Calculated properties

tetragonal TbNi4As2 in P42/mnm, tetragonal was studied in DFT (r2SCAN), where its mean atomic volume equals 14 Å³ per atom.
A (100) slab of orthorhombic Ti5Nb5Ge6 in Amm2, orthorhombic was studied in DFT (r2SCAN) (remark: on the first side of (100), N next to Nb, H to Nb and Ti), where its dissociative chemisorption energy of NH3 with fragments on neighbouring sites at the r²SCAN level equals -2.72 eV.